Simulation summary

compound, symmetry, method, result
AgP3Se6, C2, r2SCAN+rVV10, elastic stiffness C46 1.2 GPa
Ta3C2, R-3m, DFT (r2SCAN), elastic stiffness C11 546 GPa; elastic stiffness C12 136 GPa; elastic stiffness C13 184 GPa; elastic stiffness C33 529 GPa; elastic stiffness C44 169 GPa; elastic stiffness C14 -43.5 GPa
C18H12O14Y2, P-1, r2SCAN+rVV10, elastic stiffness C24 6.6 GPa; elastic stiffness C25 -8.9 GPa; elastic stiffness C26 -10.5 GPa; elastic stiffness C34 21.3 GPa; elastic stiffness C35 -12.2 GPa; elastic stiffness C36 5.7 GPa
FrHgI3, C2/m, r2SCAN+rVV10, heat of formation -0.91 eV per atom
Cs2Pb2PaS6, C2/m, r2SCAN+rVV10, real permittivity ε′ at 633 nm 5.9; imaginary part of the dielectric function at 633 nm 0.33
RbAuPuS3, Cmcm, r2SCAN+rVV10, density of states effective mass for electrons 5.7 m_e; electron effective density of states (Nc) at 300 K 3.4e+20 cm^-3; energy offset of the next same-spin conduction band 0.00 eV; effective mass of holes 1.7 m_e; hole density-of-states effective mass 2.7 m_e; valence-band effective DOS at 300 K 1.1e+20 cm^-3
Cr3Ge, Pm-3n, DFT (r2SCAN), bulk modulus B_0 74 GPa
C12H10N2O5Pb, Cc, r2SCAN+rVV10, number of 6p electrons per lead atom in filled states 0.9; VBM-referenced center of mass of the occupied Pb 6p partial DOS -2.86 eV; number of 2p electrons per carbon atom in filled states 2.7; VBM-referenced center of mass of the occupied C 2p partial DOS -4.98 eV; number of 2p electrons per oxygen atom in filled states 4.8; VBM-referenced center of mass of the occupied O 2p partial DOS -3.06 eV
ZrRu6Al5, Immm, DFT (r2SCAN), average interband ε₂ between 800 and 2500 nm 33
Zr6N, P-31m, DFT (r2SCAN), C_abs/V of a small sphere in water (400–700 nm) 15 μm²/μm³; C_abs/V of a small sphere in water (700–1350 nm) 4.1 μm²/μm³
ordered Ba0.5Ca0.5InSn, P-3m1, DFT (r2SCAN), real permittivity ε′ at 633 nm 8.4; imaginary part of the dielectric function at 633 nm 14
GdFe2Ge2, I4/mmm, DFT (r2SCAN), number of 5d electrons per gadolinium atom in filled states 2.3; DOS-weighted average of E − E_F over occupied Gd 5d states -2.80 eV; number of 4f electrons per gadolinium atom in filled states 7.1; DOS-weighted average of E − E_F over occupied Gd 4f states -5.16 eV; number of 3d electrons per iron atom in filled states 6.7; DOS-weighted average of E − E_F over occupied Fe 3d states -2.68 eV